First-principles data

clean (110) surface of molybdenum, C atom (bonded to 3 C and Ru) of intact adsorbed Ru(EtCp)2, at a coverage of 0.89/nm² by r²SCAN on r²SCAN+rVV10 geometries (remark: partly dissociated, with a bond stretched by over 18%) → Bader charge of C (ground state) 0.01 e, Bader charge of C (with the core hole, counting its charge) -1.21 e, adsorbate's gain of Bader electrons with the core hole (which overstates the charge transfer) 0.80
bare, unpassivated (0001) surface of the α polymorph of Al$_2$O$_3$, C atom (in C6H16NSi; bonded to 3 H and C; one of 4 alike) of the adsorbed product of the step SiH3* → SiH2* + H* (earlier: SiH3(NiPr2) dissociates at its bond to NiPr2), at a coverage of 0.73/nm² by r²SCAN on r²SCAN+rVV10 geometries (remark: the product may have lower forms) → Bader charge of C (ground state) -0.04 e, Bader charge of C (with the core hole, counting its charge) -1.13 e, adsorbate's gain of Bader electrons with the core hole (which overstates the charge transfer) 0.09, range of the initial-state C 1s shifts over the like atoms (highest less lowest) 0.40 eV
Ru(0001)-p(2×2)-O (θ = 1/4, hcp sites), C atom (bonded to 2 H, N and C; one of 2 alike) of intact adsorbed SiH3(NEt2), at a coverage of 0.99/nm² by r²SCAN on r²SCAN+rVV10 geometries (remark: at best metastable, as a reacted form is lower; the hole is probably overscreened in this small cell) → Bader charge of C (with the core hole, counting its charge) -0.73 e, adsorbate's gain of Bader electrons with the core hole (which overstates the charge transfer) 0.34
α-cristobalite SiO$_2$(101) surface with 4.9 single silanol groups per nm², C atom (in CH5O3Si; bonded to 3 H and Si) of the adsorbed product of the step O-SiH2Me* + O3 → O-SiHMe(OOOH)* (earlier: SiH3Me binds at O-H and loses H as H2), at a coverage of 0.61/nm² by r²SCAN on r²SCAN+rVV10 geometries (remark: the product may have lower forms) → Bader charge of C (ground state) -0.83 e, Bader charge of C (with the core hole, counting its charge) -1.41 e, adsorbate's gain of Bader electrons with the core hole (which overstates the charge transfer) 0.08
clean (111) surface of iridium, C atom (in C2H5; bonded to 2 H and C, and to Ir of the surface; one of 2 alike) of reacted GaEt3 (split into C2H5Ga (on Ir) and 2 × C2H5 (on Ir)), at a coverage of 0.98/nm² by r²SCAN on r²SCAN+rVV10 geometries (remark: other products may be lower) → Bader charge of C (ground state) -0.10 e, Bader charge of C (with the core hole, counting its charge) -1.05 e, adsorbate's gain of Bader electrons with the core hole (which overstates the charge transfer) 0.78
amorphous InGaZnO$_4$ with 6.9 OH groups/nm², C atom (in C6H14O2Ti; bonded to H, O and 2 C; one of 2 alike) of the adsorbed product of the step O-H* + O-Ti(OiPr)3* → (O)2Ti(OiPr)2* + iPrOH (earlier: Ti(OiPr)4 binds at O-H and loses OiPr as iPrOH), at a coverage of 0.86/nm² by r²SCAN on r²SCAN+rVV10 geometries (remark: one small patch, and a learned potential made the glass; the surface is metastable, as it has a lower form; the product may have lower forms) → Bader charge of C (ground state) 0.58 e, Bader charge of C (with the core hole, counting its charge) -0.51 e, adsorbate's gain of Bader electrons with the core hole (which overstates the charge transfer) 0.17, range of the initial-state C 1s shifts over the like atoms (highest less lowest) 0.08 eV
clean (001)-oriented C54 TiSi$_2$ surface, C atom (bonded to N and 3 C; C-N 1.44 Å, C-C 1.54 Å) of intact adsorbed W(NtBu)2(NMe2)2, at a coverage of 0.64/nm² by r²SCAN on r²SCAN+rVV10 geometries (remark: the thin slab distorts; the surface is metastable, as it has a lower form; partly dissociated, with a bond stretched by over 18%; a bond of the surface opens) → Bader charge of C (ground state) 0.49 e, Bader charge of C (with the core hole, counting its charge) -0.62 e, adsorbate's gain of Bader electrons with the core hole (which overstates the charge transfer) 0.66
hydroxylated anatase TiO2(001), with 4.7 terminal OH per nm², C atom (bonded to N and 2 C; C-N 1.37 Å, C-C 1.40 to 1.41 Å) of intact adsorbed benzotriazole, coverage 0.78 per nm² by r²SCAN on r²SCAN+rVV10 geometries (remark: the real surface's full reconstruction is left out) → Bader charge of C (ground state) 0.48 e, Bader charge of C (with the core hole, counting its charge) -0.81 e, adsorbate's gain of Bader electrons with the core hole (which overstates the charge transfer) 0.11
monoclinic HfO$_2$(001) after amination, with bridge-bonded NH$_2$ at 3.8 nm⁻² and bridge-bonded OH at 3.8 nm⁻², C atom (in C6O6W; bonded to O and W, and to N of the surface) of reacted W(CO)6 (turned into C6H2NO6W (with NH2 from the slab, on Hf)), at a coverage of 0.95/nm² by r²SCAN on r²SCAN+rVV10 geometries (remark: the surface is metastable, as it has a lower form; other products may be lower) → Bader charge of C (ground state) 1.07 e
bare Si$_{0.5}$Ge$_{0.5}$(100) slab with surface dimers buckled in a p(2 × 2) pattern, C atom (bonded to 3 C) of intact adsorbed Ru(EtCp)2, at a coverage of 0.82/nm² by r²SCAN on r²SCAN+rVV10 geometries (remark: one random arrangement of the alloy; partly dissociated, with a bond stretched by over 18%) → Bader charge of C (ground state) 0.08 e
bare Si(111), with adatoms and rest atoms (2×2), C atom (in C5H7O2; bonded to 3 H and C; one of 2 alike) of reacted acetylacetone (enol) (split into C5H7O2 (on Si) and H (on Si)), at a coverage of 0.65/nm² by r²SCAN on r²SCAN+rVV10 geometries (remark: the real surface's full reconstruction is left out; other products may be lower) → Bader charge of C (ground state) 0.00 e, range of the initial-state C 1s shifts over the like atoms (highest less lowest) 0.28 eV